First-principles data

Compound, Space group, Method, Volume per atom [Å³/atom]
trigonal Se1 Sn3 Te2, P-3m1, r2SCAN meta-GGA, 30.5
MgLa2InN, P4/mmm, r2SCAN meta-GGA, 24.0
monoclinic Ba1 Ca2 O8 Sr1, C2/m, DFT (PBEsol), 13.9
orthorhombic Al1 As4 In3, Pmm2, PBEsol+D3(BJ), 25.9